Calculated properties

r²SCAN run on half-Heusler HfIrBi finished: net moment = 0.0 μB per atom
r²SCAN run on Ca2Ta3N6 (P63/mcm) finished: density = 8.13 g/cm³, energy above competing phases = 388 meV/atom, cohesive energy = 6.19 eV/atom, states at Fermi level = 0.36 per eV per atom